{"formula": "(061) Mn₂CoAl₂B₂ surface", "sg": "Cmmm, orthorhombic", "xc": "r2SCAN meta-GGA", "vacuum work function [eV]": 4.69}
{"formula": "ordered Mg₀.₇₅Cd₀.₂₅Se", "sg": "P-43m, cubic", "case": "neutral Se vacancy", "xc": "HSE06 hybrid DFT", "vacancy-induced change in total magnetic moment [μ_B]": 0.00}
{"formula": "ordered Hg₀.₂₅Zn₀.₇₅Te", "sg": "Pmn2₁, orthorhombic", "case": "substitutional As impurity at the Te site", "xc": "the study of a defect (r2SCAN+rVV10, against HSE06's band edges)", "E_f(defect) at E_F = (E_V + E_C)/2 for the most favorable chemical potentials [eV]": 0.28, "E_form (lowest-energy defect site, midgap E_F, growth conditions favouring the defect) [eV]": 0.28}
{"formula": "Si₂BP", "sg": "I-42d, tetragonal", "case": "wavelength: 213", "xc": "HSE06 with independent particles, at long wavelengths", "static refractive index (HSE06, independent-particle approximation)": 3.02, "static-limit birefringence Δn(0) at the HSE06 independent-particle level": 0.068}
{"formula": "Mn12Fe17", "sg": "I-43m", "xc": "r2SCAN meta-GGA", "volume [Å3/atom]": 12.4}
{"formula": "LiMgIn", "sg": "P6₃/mmc, hexagonal", "xc": "RPBE", "remark": "−2.03 eV on another face", "adsorption energy of atomic chlorine at the GGA-RPBE level [eV]": -1.79}
{"formula": "Sc₅Co", "sg": "Cmcm, orthorhombic", "xc": "r2SCAN meta-GGA", "density [g/cc]": 3.54, "formation energy ΔE_cp relative to the most competing phases [meV atom⁻¹]": 46, "cohesion energy [eV per atom]": 4.20, "D(E_F) [per eV per atom]": 0.78}
{"formula": "CaLaCu4", "sg": "Immm", "case": "(011) surface", "xc": "r2SCAN meta-GGA", "surface energy σ [J m⁻²]": 0.92}
{"formula": "ordered Mg₀.₂₅Cd₀.₅Zn₀.₂₅Se", "sg": "I-4, tetragonal", "xc": "fully quasi-harmonic phonons in HSE06 (with r2SCAN's k-mesh correction)", "full-QHA orientation-averaged linear expansion coefficient α_L at 300 K with the HSE06 hybrid functional [ppm/K]": 6.7}
{"formula": "silicon-I", "xc": "evGW0", "theoretical electronic band gap [eV]": 1.37, "expt.": "band gap = 1.1 eV (crystalline)"}
{"formula": "Ga₃(NO₂)₄(NO₃)₁₆As", "sg": "I-4, tetragonal", "xc": "HSE06+D3", "theoretical electronic band gap [eV]": 3.35}
{"formula": "(21-30) α-Al₄SiC₄ surface", "xc": "r2SCAN meta-GGA", "surface energy σ [J m⁻²]": 1.97}
{"formula": "Al2SeS2", "sg": "I41md", "case": "(100) surface", "xc": "r2SCAN+rVV10", "surface energy σ [J m⁻²]": 0.70}
{"formula": "Ba3CuGa2", "sg": "C2/c", "case": "(111) surface", "xc": "GGA-PBEsol", "surface energy σ [J m⁻²]": 0.56}
{"formula": "Ti₃N", "sg": "R-3c, rhombohedral", "xc": "DFT-LDA", "E_f [eV per atom]": -1.16}
{"formula": "Pt₃₂C", "sg": "Pm-3m, cubic", "case": "no spin", "xc": "r2SCAN meta-GGA", "E_f [eV per atom]": 0.06}
{"formula": "Rh₁₃Pt₃", "sg": "Amm2, orthorhombic", "xc": "r2SCAN meta-GGA", "theoretical electronic band gap [eV]": 0.00}
{"formula": "Ta2Ga", "sg": "I4/mcm", "case": "(111) surface", "xc": "r2SCAN meta-GGA", "vacuum work function [eV]": 4.27}
{"formula": "ordered InSe₀.₅S₀.₅", "sg": "R3m, rhombohedral", "xc": "r2SCAN meta-GGA", "minimum directional electron effective mass [mₑ]": 0.11, "electron effective mass in the heaviest direction [mₑ]": 0.18, "electron density-of-states effective mass [mₑ]": 0.15, "energy separation to the next conduction band at the CBM [eV]": 1.94, "minimum CB to CB+1 separation ΔE_min around the CBM [eV]": 1.84, "splitting between the spin-up and spin-down conduction band minima [eV]": 0.00}
{"formula": "ScNiSi", "sg": "Pnma", "xc": "r2SCAN meta-GGA", "density [g/cc]": 4.95, "formation energy ΔE_cp relative to the most competing phases [meV atom⁻¹]": -46, "cohesion energy [eV per atom]": 5.35, "D(E_F) [per eV per atom]": 0.43}
{"formula": "Pr₃UO₇", "sg": "Cmcm, orthorhombic", "xc": "HSE06 hybrid DFT", "remark": "4f levels left out", "theoretical electronic band gap [eV]": 3.63}
{"formula": "InGa₅N₆", "sg": "P3m1, trigonal", "xc": "r2SCAN meta-GGA", "theoretical electronic band gap [eV]": 1.70}
{"formula": "HfGeTe₃", "sg": "Pnma, orthorhombic", "xc": "r2SCAN+rVV10", "E_f [eV per atom]": -0.58}
{"formula": "Mg₈In₇RuF₄₀", "sg": "C2, monoclinic", "xc": "r2SCAN meta-GGA", "density [g/cc]": 4.23, "formation energy ΔE_cp relative to the most competing phases [meV atom⁻¹]": 37, "cohesion energy [eV per atom]": 4.43}
{"formula": "barium hafnium sulfide (BaHfS₃)", "sg": "Pnma, orthorhombic", "xc": "HSE06 hybrid DFT", "theoretical electronic band gap [eV]": 2.04}
{"formula": "Sb₅Se", "sg": "Imm2, orthorhombic", "xc": "r2SCAN+rVV10", "equilibrium crystal shape (ECS) elongation": 1.02, "Wulff shape flatness": 1.02, "area fraction of the dominant facet family in the Wulff shape [%]": 19, "area-averaged γ of the equilibrium crystal shape (ECS) [J m⁻²]": 0.37, "5 nm particle formation energy [eV per atom]": 0.099, "sphericity of the equilibrium crystal shape": 0.96}
{"formula": "(311) NaCl-type cadmium telluride surface", "xc": "r2SCAN+rVV10", "surface energy σ [J m⁻²]": 0.57}
{"formula": "Ta₂CAs", "sg": "P6₃/mmc, hexagonal", "xc": "r2SCAN meta-GGA", "net spin moment [μB per atom]": 0.00}
{"formula": "(010) Y₂Te₅ surface", "sg": "Cmcm, orthorhombic", "xc": "the study of adsorption in HSE06 (starting from r2SCAN+rVV10's structures)", "energy of adsorption of CO from the Heyd–Scuseria–Ernzerhof (HSE06) functional [eV]": 0.01}
{"formula": "HfVO₄", "sg": "C2/m, monoclinic", "xc": "HSE06 hybrid DFT", "remark": "the magnetic order is undecided", "net spin moment [μB per atom]": 0.00}
{"formula": "Sc₄GaS₃", "sg": "I4/mmm, tetragonal", "xc": "r2SCAN meta-GGA", "E_f [eV per atom]": -1.75}
{"formula": "BaNd₂ZnO₅", "sg": "I4/mcm, tetragonal", "case": "face: (1 1 2), atoms: as cut", "xc": "a search for surface states (r2SCAN)", "remark": "4f levels left out", "theoretical total in-gap energy width of surface states [eV]": 1.96, "theoretical extent of occupied surface states into the band gap [eV]": 1.26, "theoretical extension of empty surface states into the gap from the conduction band edge [eV]": 0.70}